When an F atom (bonded to Si of the surface; one of 2 alike) of reacted CHF3 (split into CHF (on N) and 2 × F (on Si)) on bare β-Si3N4 (0001) surface (coverage 0.67 per nm²) is calculated with r2SCAN ΔSCF on r2SCAN+rVV10 geometries (remark: its lab check passed, but had no case like this; the surface is metastable, as it has a lower form; other products may be lower), the F 1s core-level binding energy (CLBE, from the surface's pre-adsorption vacuum level, aligned to one measured peak) is 691.37 eV.

We ran harmonic transition-state theory on RPBE//rev-vdW-DF2 on the elementary step Ta(CH3O)4* → Ta(CH3O)3* + CH3O* over the Al termination of Al3Ta(110) in the presence of preadsorbed oxygen (10.8 atoms/nm²) (1.4 nm² cell) (remark: the surface itself rearranges; the layer rearranges into a lower form than its reference; the layer has a lower arrangement that the search missed; the barrier may be too high, as the path starts above the reactants' lowest state; the saddle has no imaginary mode on a rigid slab; counts from the reactant's rearranged layer; the barrier may be too low, as DFT didn't follow the whole path) and found that its log₁₀ of the forward rate constant k_f (s⁻¹) at 200 °C is 4.1, its log₁₀ of the forward rate constant k_f (s⁻¹) at 300 °C is 5.7 and its log₁₀ of the forward rate constant k_f (s⁻¹) at 400 °C is 6.9.

We ran transition-state theory on ωB97M-V//r2SCAN+rVV10 with a CCSD(T) cluster correction on the reaction Ge-H* + SiCl4 → Ge-Cl* + SiHCl3 (ligand's swap with surface hydrogen) on Ge(100) (2×1) surface with two H per dimer, one on each dimer atom (1.28 nm² cell) (remark: not checked against measurements) and found that its lg(r/s⁻¹) per free surface site, gas → TS, 1 Torr, 100 °C is -17.6, its lg(r/s⁻¹) per free surface site, gas → TS, 1 Torr, 200 °C is -13.5, its lg(r/s⁻¹) per free surface site, gas → TS, 1 Torr, 300 °C is -10.9, its lg(r/s⁻¹) per free surface site, gas → TS, 1 Torr, 400 °C is -9.0, its log10 of the rate constant in s⁻¹ from the adsorbed state at 100 °C is -11.7 and its log10 of the rate constant in s⁻¹ from the adsorbed state at 200 °C is -6.6.

When amorphous indium tin oxide (In:Sn = 5:1 in atomic ratio) with interstitial hydrogen (155-atom sample no. 4, Fermi level at the conduction band minimum, against ½H2) is calculated with HSE06 (remark: a learned potential made the glass; not checked against measurements; includes a lasting rearrangement of the glass), the formation energy E_f at the most favorable site for OH with two neighboring trapped electrons at charge -1 is -0.09 eV.